First-principles data

* Cl-covered monoclinic HfO2(-111) with 2.3 terminal (on-top) and 6.9 bridging Cl per nm², one impact of a neutral 15 eV Ar atom, normally incident, offset 0.1 Å from the centre of the widest interatomic gap at the top, straight-line path 0.14 Å from the O 0.6 Å below the top and 1.89 Å from the Hf 0.1 Å below the top, T_s = 0 K, depth positive into the host from its highest atom, negative above: r²SCAN molecular dynamics (remark: one trajectory, not a mean) depth of the projectile (at 53.7 fs) -1.08 Å, depth of the projectile (at 58.9 fs) -0.94 Å, depth of the projectile (at 132.3 fs) -1.61 Å, depth of the projectile (at 195.3 fs) -2.87 Å, depth of the projectile (at 219.3 fs) -3.48 Å, depth of the projectile (at 267.3 fs) -4.82 Å
* bare Mo(110), one impact of a neutral 25 eV Kr atom, incident along the normal, aimed at a point 0.1 Å from the highest Mo atom, on a line that passes 0.10 Å from Mo at the top and 1.47 Å from Mo 2.1 Å below the top, slab at 0 K, depths below the host's highest atom, negative above it: r²SCAN molecular dynamics (remark: one trajectory, not a mean) depth of the projectile (at 1.3 fs) -4.30 Å, depth of the projectile (at 9.8 fs) -3.65 Å, depth of the projectile (at 18.4 fs) -3.00 Å, depth of the projectile (at 27 fs) -2.35 Å, depth of the projectile (at 36.4 fs) -1.72 Å, depth of the projectile (at 41 fs) -1.52 Å
* AlN(0001), with NH2 on three in four of the top Al atoms and NH3 on the rest, one impact of a neutral 25 eV Ar atom, incident along the normal, on a line that passes 0.88 Å from H 0.5 Å above the top and 0.77 Å from H 0.3 Å above the top, slab at 0 K, depths below the host's highest atom, negative above it: r²SCAN molecular dynamics (remark: one trajectory, not a mean) depth of the projectile (at 110.2 fs) -1.51 Å, depth of the projectile (at 138.3 fs) -2.13 Å, depth of the projectile (at 159.3 fs) -2.73 Å, depth of the projectile (at 177.6 fs) -3.34 Å, depth of the projectile (at 195.2 fs) -3.95 Å
* Si(100)-(2×1):Br with one Br per dimer Si atom, one impact of a neutral 5 eV Cl atom, incident along the surface normal, on a trajectory passing 0.93 Å from the Br atom 2.1 Å above the top and 0.70 Å from the Si atom at the top, substrate at 0 K, depth measured down from the topmost host atom, negative above it: r²SCAN molecular dynamics (remark: one trajectory, not a mean) depth of the projectile (at 1.3 fs) -5.88 Å, depth of the projectile (at 13 fs) -5.25 Å, depth of the projectile (at 24.7 fs) -4.62 Å, depth of the projectile (at 36.6 fs) -3.99 Å, depth of the projectile (at 47.3 fs) -3.58 Å, depth of the projectile (at 56.3 fs) -3.44 Å
* clean TiN(100) surface, one impact of a neutral 25 eV Ar atom, incident perpendicular to a 0 K slab, targeted 0.1 Å from the middle of the widest opening between the top atoms, undeflected path passing 1.40 Å from one top N atom and 1.58 Å from another, depths positive below and negative above the uppermost host atom: r²SCAN molecular dynamics (remark: one trajectory, not a mean) depth of the projectile (at 37.1 fs) -0.56 Å, depth of the projectile (at 78.8 fs) -0.88 Å, depth of the projectile (at 101.3 fs) -1.54 Å, depth of the projectile (at 118.1 fs) -2.15 Å, depth of the projectile (at 149.3 fs) -3.47 Å, depth of the projectile (at 163.5 fs) -4.10 Å
* hydroxylated α-Al2O3(0001) with 15.3 bridging OH per nm², one impact of a neutral 50 eV Ar atom, incident along the surface normal, on a trajectory passing 1.44 Å from the H atom 0.8 Å above the top and 0.95 Å from the O atom at the top, substrate at 0 K, depth measured down from the topmost host atom, negative above it: r²SCAN molecular dynamics (remark: one trajectory, not a mean) depth of the projectile (at 0.8 fs) -3.42 Å, depth of the projectile (at 5 fs) -2.77 Å, depth of the projectile (at 9.2 fs) -2.12 Å, depth of the projectile (at 13.4 fs) -1.49 Å, depth of the projectile (at 17.8 fs) -0.89 Å, depth of the projectile (at 18.7 fs) -0.78 Å
* uncovered Ru(0001) substrate, one impact of a neutral 25 eV Kr atom, incident at 90° to the surface plane, undeflected path 0.77 and 1.30 Å from Ru atoms at the top and 2.0 Å below it, respectively, target temperature 0 K, depth increasing inward from the highest host atom: r²SCAN molecular dynamics (remark: one trajectory, not a mean) depth of the projectile (at 53.8 fs) -1.12 Å, depth of the projectile (at 78 fs) -1.38 Å, depth of the projectile (at 97.4 fs) -1.89 Å, depth of the projectile (at 117.1 fs) -2.48 Å, depth of the projectile (at 155.4 fs) -3.67 Å, depth of the projectile (at 174.5 fs) -4.26 Å
* reconstructed β-Si3N4(0001) surface, free of adsorbates, one impact of a neutral 5 eV H atom, projectile launched perpendicular to the surface, aimed to miss nitrogen 0.8 Å deep by 1.78 Å and silicon 1.9 Å deep by 0.46 Å, 0 K substrate, depths taken from the highest host atom, negative above it: r²SCAN molecular dynamics (remark: one trajectory, not a mean) depth of the projectile (at 0.3 fs) -1.46 Å, depth of the projectile (at 2.3 fs) -0.83 Å, depth of the projectile (at 4.3 fs) -0.20 Å, depth of the projectile (at 6.4 fs) 0.43 Å, depth of the projectile (at 8.7 fs) 0.90 Å, depth of the projectile (at 10 fs) 0.88 Å
* Si–H-terminated 4H-SiC(0001) (one H on each outermost Si), one impact of a neutral 25 eV Ar atom, normal incidence, aim point 0.1 Å from the highest-lying Si, line–atom distances 0.10 Å (H, 1.5 Å above top) and 0.10 Å (Si, at top), 0 K slab, depth = distance below the highest host atom, negative when above: r²SCAN molecular dynamics (remark: one trajectory, not a mean) depth of the projectile (at 35.6 fs) -1.31 Å, depth of the projectile (at 49.9 fs) -0.70 Å, depth of the projectile (at 103.9 fs) -1.69 Å, depth of the projectile (at 133.9 fs) -2.93 Å, depth of the projectile (at 148.4 fs) -3.54 Å, depth of the projectile (at 177 fs) -4.76 Å
* free-standing single-layer hexagonal BN, one impact of a neutral 5 eV Cl atom, normal incidence, on a line 0.71 Å from B and 0.73 Å from N, both at the top, slab at 0 K, depth measured down from the highest host atom, negative above it: r²SCAN molecular dynamics (remark: one trajectory, not a mean) depth of the projectile (at 165.9 fs) -2.66 Å
* bare α-quartz SiO2(0001) with a siloxane-bridged termination, one impact of a neutral 25 eV Ar atom, incident at 90° to the surface plane, undeflected path 1.66 and 1.59 Å from O atoms at the top and 0.2 Å below it, respectively, target temperature 0 K, depth increasing inward from the highest host atom: r²SCAN molecular dynamics (remark: one trajectory, not a mean) depth of the projectile (at 35.6 fs) 0.32 Å, depth of the projectile (at 44.5 fs) 0.93 Å, depth of the projectile (at 91 fs) 3.18 Å, depth of the projectile (at 222.3 fs) 4.34 Å, depth of the projectile (at 348.3 fs) 4.18 Å, depth of the projectile (at 516.3 fs) 3.93 Å